DFT results

r2SCAN predicts that Au2 Ca5 Ge2 (space group #64) has an EFG V_zz (Ge) of 9.43 ×10²¹ V/m², an electric field gradient asymmetry η at the germanium nucleus of 0.69, an absolute value of the nuclear quadrupole coupling constant of germanium of 44.7 MHz and a maximum germanium nuclear quadrupole resonance (NQR) frequency of 7.15 MHz. r2SCAN predicts that Co1 Ge3 Sc2 (space group #8) has an EFG V_zz (Co) of -2.16 ×10²¹ V/m², an electric field gradient asymmetry η at the cobalt nucleus of 0.52, an absolute value of the nuclear quadrupole coupling constant of cobalt of 21.9 MHz and a maximum cobalt nuclear quadrupole resonance (NQR) frequency of 4.56 MHz. r²SCAN+rVV10 gives Cs2 Hf1 Li2 Po4 (space group #21) an EFG V_zz (Cs) of -3.08 ×10²¹ V/m², an electric field gradient asymmetry η at the cesium nucleus of 0.69, an absolute value of the nuclear quadrupole coupling constant of cesium of 0.255 MHz, a maximum cesium nuclear quadrupole resonance (NQR) frequency of 0.052 MHz, an EFG V_zz (Hf) of 1.12 ×10²¹ V/m² and an electric field gradient asymmetry η at the hafnium nucleus of 0.13. r2SCAN gives rhenium dinitride (space group #14) an EFG V_zz (Re) of 11.6 ×10²¹ V/m², an electric field gradient asymmetry η at the rhenium nucleus of 0.41, an absolute value of the nuclear quadrupole coupling constant of rhenium of 545 MHz and a maximum rhenium nuclear quadrupole resonance (NQR) frequency of 158 MHz. r2SCAN gives Ag1 B1 Pt3 (space group #12) an EFG V_zz (Ag) of 7.72 ×10²¹ V/m², an electric field gradient asymmetry η at the silver nucleus of 0.03, an EFG V_zz (B) of -0.41 ×10²¹ V/m², an electric field gradient asymmetry η at the boron nucleus of 0.43, an absolute value of the nuclear quadrupole coupling constant of boron of 0.406 MHz and a maximum boron nuclear quadrupole resonance (NQR) frequency of 0.209 MHz. r2SCAN gives WRh3Ir2 (space group Pmmn) an EFG V_zz (W) of 9.49 ×10²¹ V/m² and an electric field gradient asymmetry η at the tungsten nucleus of 0.19. r2SCAN predicts that MgTiNi2Sb2 (space group I-42d) has an EFG V_zz (Sb) of -3.54 ×10²¹ V/m², an electric field gradient asymmetry η at the antimony nucleus of 0.65, an absolute value of the nuclear quadrupole coupling constant of antimony of 46.5 MHz and a maximum antimony nuclear quadrupole resonance (NQR) frequency of 13.0 MHz. r2SCAN predicts that YRh2Al9 (space group I41/amd) has an EFG V_zz (Y) of -2.70 ×10²¹ V/m², an electric field gradient asymmetry η at the yttrium nucleus of 0.00, an EFG V_zz (Rh) of 3.94 ×10²¹ V/m² and an electric field gradient asymmetry η at the rhodium nucleus of 0.24.